Calculations on Mg on Hf's site next to interstitial Cu in monoclinic HfO2 [P21/c] (charge +2, spin 1/2, about C1 symmetry, nucleus: Hf with 7 O at 2.03 to 2.26 Å, 2.12 Å from the atom with the most spin) with HSE06 hybrid DFT (remark: hardly checked against measurements for such a metal; the isotropic part lacks core polarization) yield a ¹⁷⁷Hf Fermi contact hyperfine interaction of -20.8 MHz and a ¹⁷⁷Hf dipolar HFC A_dip (A∥ = A_iso + 2A_dip) of -0.67 MHz.
Calculations on Ir(CH2CHCH2)3* dissociation to Ir(CH2CHCH2)2(CH2CHCH)* + H* on CH2CHCH2/Ir(111) with 3.1 CH2CHCH2 species/nm² (cell cross-section 1.61 nm^2) with RPBE//rev-vdW-DF2 (remark: the barrier may be far too high, as the path may not begin at the reactant's lowest pose; any barrier to entering the layer is left out) yield an E_TS relative to the gas-phase reactant of 2.28 eV.
With r2SCAN+rVV10, we obtain for rock salt GaN with Ca on 8.33% of the cation sites and Nb on 4.17% of the cation sites (stress-free, one quasi-random Ga42Ca4Nb2N48 cell) an effective coordination number (ECN) of Ga of 5.6, a mean bond distance of Ga to its bonded neighbours of 2.110 Å, an effective coordination number (ECN) of Nb of 5.5, a mean bond distance of Nb to its bonded neighbours of 2.088 Å, an effective coordination number (ECN) of Ca of 6.0 and a mean bond distance of Ca to its bonded neighbours of 2.311 Å.
Calculations on a Zn atom (bonded to 5 O; 3.28 Å from the defect) at an O vacancy with one H 2.3 Å away (charge -1; as H on metal; the missing O was bonded to 1 In and 4 Zn; the metals nearest to the vacant site are Zn at 1.5 Å, Zn at 1.7 Å, Zn at 2.0 Å, Zn at 2.4 Å and In at 2.4 Å) in a-In-Zn-O (cation ratio In:Zn = 1:5) with LAK on r2SCAN geometries (remark: such values missed their lab check; a learned potential made the glass; it may ionize in a larger cell; metals trap two of the electrons, and in HSE06 such forms are almost never as stable as charge +1) yield a ⁶⁷Zn C_Q of 17.6 MHz.